formula & symmetry & system & method & remark & work function [eV] \\
\hline
(11$\bar{2}$0)-oriented Ni$_7$Cu$_2$ surface & P$\bar{3}$1m, #162 & 4.3 Å film & HSE06 & doubtful: the cells may be in different spin or electronic states, so their differences needn't come from the stated change & 4.40 \\
(110)-oriented La$_2$AsSe surface & P4/mmm, #123 & 12.1 Å film & HISS & doubtful & 2.55 \\
(100)-oriented Ag$_3$Sn surface & Imm2, #44 & 9.4 Å film & HSE06 & - & 4.25 \\
TaPt$_5$ & - & (110)-oriented slab, about 14 Å thick ({311} on the underlying cubic axes) & BEEF-vdW & - & 5.53 \\
MgAgBi & - & (110)-oriented slab, about 12 Å thick, with Au for the outermost Ag & HSE06 & - & 4.05 \\
MoMnAs & - & (110) film, about 8 Å thick (on the ordered crystal's own axes), with Fe for the outermost Mn & r²SCAN & - & 4.48 \\
(0001)-oriented Ag$_3$ZnIn$_3$ surface & P6$_3$/mmc, #194 & 6.7 Å film & HISS & - & 4.16 \\
Zr6C3N2 & C2/m & (110) surface, 14.1 Å film & r²SCAN & - & 2.87 \\
(10$\bar{1}$0)-oriented La$_3$RhPt$_2$Sn$_3$ surface & P$\bar{6}$2m, #189 & 19.7 Å film & PBEsol & - & 2.83 \\
YHfP2 & R-3m & (11-20) surface, 7.6 Å film & mBEEF & - & 3.74 \\
(11$\bar{2}$0)-oriented SrGaSiH surface & P3m1, #156 & 6.2 Å film & r²SCAN & - & 3.93 \\
(10$\bar{1}$0)-oriented PdAgSn$_2$ surface & P$\bar{3}$m1, #164 & 10.8 Å film & mBEEF & - & 4.41 \\
(10$\bar{1}$1)-oriented Pt$_7$Ag$_6$ surface & R$\bar{3}$m, #166 & 9.0 Å film & HSE06 & - & 4.46 \\
(010)-oriented VHf$_3$NbC$_5$ surface & Imm2, #44 & 4.5 Å film & r²SCAN & - & 3.10 \\
Ac$_2$SiBr$_2$ & - & neutral Br-site vacancy (V$_{\mathrm{Br}}$) in a sheet, 35-atom cell & HSE06 & doubtful & 3.83 \\
ScRu2Ga2 & P4/mbm & (100) surface, 14.1 Å film & r²SCAN & - & 4.48 \\